{"compound": "H/O/TiN(111) with a full O layer on the next-layer N sites and an H:O ratio of 1:3, H sitting on O", "system": "reaction O-H* + hexyne → O-(hexyne·H)* (hexyne = 3-hexyne), supercell area of 0.93 nm²", "method": "RPBE//r2SCAN+rVV10", "remark": "not checked against measurements", "energy change of reaction from isolated reactants to adsorbed products [eV]": -0.22}
{"compound": "bare anatase TiO₂ (101) slab", "system": "etch step (*F)(*O)TiF3 → the surface without it + TiF4(g) (TiF4 leaving; once the site has reacted with 4 HF), cell area 1.16 nm²", "method": "ωB97M-V//r2SCAN+rVV10", "remark": "not checked against measurements", "ΔEr for forming the separated products [eV]": 1.50}
{"compound": "CH₃CH(CH₃)N* → CH₃C(CH₃)N* + H* on Al/Ni-terminated NiAl(110)", "method": "rev-vdW-DF2", "remark": "not checked against measurements", "reaction energy with each species adsorbed separately [eV]": 0.27}
{"compound": "the reaction MoO(OH)Cl2* → MoO2Cl2* + H* on Mo(321)", "method": "r2SCAN+rVV10//rev-vdW-DF2", "remark": "this method puts whole depositions too far uphill", "reaction energy with each species adsorbed separately [eV]": -0.88}
{"compound": "reaction TiCpCl* → Ti(Cp)* + Cl* on Si-terminated C54-TiSi2(111)", "method": "RPBE//rev-vdW-DF2", "remark": "this method puts whole depositions too far uphill", "reaction energy with each species adsorbed separately [eV]": -0.32}
{"compound": "Al₂SiO₅ glass", "system": "reaction Si-O + H2O → Si-OH + H-O of one molecule with one Si-O bond, for one 1.57 Å Si–O bond chosen for a low-energy transition state, attacked Si bonded to 4 O, leaving O bonded to 1 Si and 1 Al with a bond angle of 147°", "method": "PBE0-D3(BJ) on r2SCAN+rVV10 geometries", "remark": "the same calculation in r2SCAN+rVV10 missed its lab check on reaction energies; a learned potential made the glass; other bonds change too; the search is unsure in glasses with a metal; the attacked bond doesn't fully break", "reaction energy ΔE referenced to the isolated molecule and the bare glass, negative if favorable [eV]": -0.42}
{"compound": "*H₂O → *OH + *H on Al₃Ti(110) (Al-terminated)", "method": "rev-vdW-DF2", "remark": "not checked against measurements", "reaction energy with each species adsorbed separately [eV]": -0.92}
{"compound": "*NH₂ → *NH + *H on Al₃Ta(110) (Al-terminated)", "method": "optB88-vdW//rev-vdW-DF2", "remark": "not checked against measurements", "reaction energy with each species adsorbed separately [eV]": 0.28}
{"compound": "MoO(NH₂)Cl₂(ad) → MoO(HCl)(NH)Cl(ad) step on the Mo/N termination of β-Mo₂N(001)", "method": "r2SCAN+rVV10//rev-vdW-DF2", "remark": "this method puts whole depositions too far uphill", "reaction energy with each species adsorbed separately [eV]": 2.63}
{"compound": "bare Cu(111) slab", "system": "reaction Hf(NMe2)4 → C8H23HfN4* + H* (by C-H scission; Hf(NMe2)4 = tetrakis(dimethylamido)hafnium) at a full inhibitor layer of ethanol (bound by EtOH → C2H5O* + ½ H2; 4.7 per nm²), supercell area of 1.48 nm²", "method": "optB88-vdW//r2SCAN+rVV10", "remark": "not checked against measurements; a product has no bond to the surface, and might desorb; the inhibitors move aside, over an unknown barrier", "energy change of reaction from isolated reactants to adsorbed products [eV]": 0.48}
{"compound": "a-SiCN:H with 39 at.% H (modeled as Si₃₆N₂₂C₂₈H₅₄)", "system": "reaction Si-H + H2O → Si-OH + H2 of one molecule with one Si-H bond, on average for 3 bonds taken as representative", "method": "rev-vdW-DF2 on r2SCAN+rVV10 geometries", "remark": "the same calculation in r2SCAN+rVV10 missed its lab check on reaction energies; the glass is a bond-switching model", "ΔEr (free gas + empty glass → reacted glass + free gaseous byproduct, < 0 if favorable) [eV]": -0.95}
{"compound": "the reaction CH2NC* → CHNC* + H* on Ni-terminated δ-Ni2Si(100) (axes b < a < c)", "method": "r2SCAN+rVV10//rev-vdW-DF2", "remark": "not checked against measurements", "reaction energy with each species adsorbed separately [eV]": 0.54}
{"compound": "amorphous Ta2O5 with 4.7 OH per nm²", "system": "reaction MoOF4 → MoOF3* + F*, 1.27 nm² cell", "method": "ωB97M-V//r2SCAN+rVV10", "remark": "not checked against measurements; one patch of a glass that a learned potential made; the slab has a lower form", "energy change of reaction from isolated reactants to adsorbed products [eV]": -1.30}
{"compound": "RhI₃* → RhI₂* + I* on Al/Rh-terminated RhAl(110)", "method": "rev-vdW-DF2", "remark": "this method puts whole depositions too far uphill", "reaction energy with each species adsorbed separately [eV]": -0.23}
{"compound": "H-covered Si(001)-2×1, with its top three layers of Ge", "system": "reaction H* + H* → H2(g) (recombinative desorption; both atoms leave one Ge atom) with both atoms from the first of two neighbouring top atoms that aren't dimerised (GeH-H and GeH-H), surface supercell of 2.36 nm²", "method": "ωB97M-V//r2SCAN+rVV10", "remark": "not checked against measurements", "ΔE to the non-interacting products (reaction energy) [eV]": 1.04, "ΔEr to the adsorbed product state, prior to desorption [eV]": 1.21}
{"compound": "step H₂O* + F* → HF* + OH* on the Si-terminated (112) facet of the tetragonal phase of WSi₂", "method": "rev-vdW-DF2", "remark": "not checked against measurements", "reaction energy with each species adsorbed separately [eV]": 0.56}
{"compound": "reaction HCl* → Cl* + H* on Ni/Si-terminated NiSi(010) (axes b < a < c)", "method": "rev-vdW-DF2", "remark": "not checked against measurements", "reaction energy with each species adsorbed separately [eV]": -1.55}
{"compound": "*SiHCl → *SiH + *Cl on NbSi₂(101̄2) (Si-terminated)", "method": "r2SCAN+rVV10//rev-vdW-DF2", "remark": "not checked against measurements", "reaction energy with each species adsorbed separately [eV]": -0.61}
{"compound": "H-transfer step from adsorbed CH₂C(CH)O to the Ru(0001) surface, CH₂C(CH)O* → CH₂C(C)O* + H*", "method": "r2SCAN+rVV10//rev-vdW-DF2", "remark": "not checked against measurements", "reaction energy with each species adsorbed separately [eV]": -0.33}
{"compound": "COH* → CO* + H* on Al/Ir-terminated IrAl(110)", "method": "r2SCAN+rVV10//rev-vdW-DF2", "remark": "not checked against measurements", "reaction energy with each species adsorbed separately [eV]": -1.59}
{"compound": "step HI* + O* → OH* + I* on the (111) facet of Rh", "method": "optB88-vdW//rev-vdW-DF2", "remark": "not checked against measurements", "reaction energy with each species adsorbed separately [eV]": -1.67}
{"compound": "hydrogenated amorphous silicon nitride (SiN:H) with 20% H (modelled as Si44N62H26)", "system": "reaction Si-H + H2S → Si-SH + H2 of one molecule with one Si-H bond, at one 1.48 Å bond picked for a low transition state, with the attacked Si bonded to 1 H and 3 N, and the leaving H to 1 Si", "method": "PBE0-D3(BJ) on r2SCAN+rVV10 geometries", "remark": "the same calculation in r2SCAN+rVV10 missed its lab check on reaction energies; the glass is a bond-switching model; other bonds change too", "ΔEr (free gas + empty glass → reacted glass + free gaseous byproduct, < 0 if favorable) [eV]": -0.66}
{"compound": "OH-terminated amorphous SiO₂ (4.1 OH nm⁻²)", "system": "reaction O-H* + RuO4 → O-RuO3(OH)* at a full inhibitor layer of acetic acid (bound by AcOH + OH* → C2H3O2* + H2O; 3.4 per nm²), less one molecule per cell,, supercell area of 1.45 nm²", "method": "HSE06-D3(BJ)//r2SCAN+rVV10", "remark": "not checked against measurements; its electronic state is in doubt; one patch of a glass that a learned potential made; the slab has a lower form", "energy change of reaction from isolated reactants to adsorbed products [eV]": 0.66}
{"compound": "Si(100)-(2×1) with H-Si-Si-H surface dimers (one H per dimer atom)", "system": "reaction HfCp2Cl2 → Hf(C5H5)2Cl* + Cl* (opening one of the surface's Si-Si bonds; HfCp2Cl2 = dichlorobis(cyclopentadienyl)hafnium), supercell area of 1.18 nm²", "method": "optB88-vdW//r2SCAN+rVV10", "remark": "not checked against measurements", "energy change of reaction from isolated reactants to adsorbed products [eV]": -0.06}